Calculated properties

crystal & space group & case & method & remark & surface formation energy [J/m^2] \\
\hline
rutile VO2 & P42/mnm & (001) surface, 5.7 Å film & DFT (r2SCAN) & doubtful: it includes the strain energy of another functional's geometry & 1.25 \\
CsCl-type AlRu (110) & - & 4.2 Å slab & DFT (PBE) & - & 2.38 \\
LiAg & P63/mmc & (10-10) surface, 5.1 Å film & PET-MAD-S 1.6 (machine-learned potential) & - & 0.74 \\
tetragonal GeMoSi (100) & I4mm, #107 & 4.9 Å slab & DFT (PBEsol) & doubtful: it includes the strain energy of another functional's geometry & 2.37 \\
monoclinic InTe (110) & C2/m, #12 & 8.3 Å slab & r2SCAN+rVV10 & doubtful: it includes the strain energy of another functional's geometry & 0.28 \\
hcp Rh & P63/mmc & (10-11) surface, 12.3 Å film & DFT (PBE) & doubtful: it includes the strain energy of another functional's geometry & 2.08 \\
orthorhombic NTiZr (100) & Pmn2$_{1}$, #31 & 4.8 Å slab & DFT (PBE) & - & 2.20 \\
inverse Heusler CoMn$_{2}$Si (110) & - & 4.0 Å slab & DFT (PBE) & - & 2.29 \\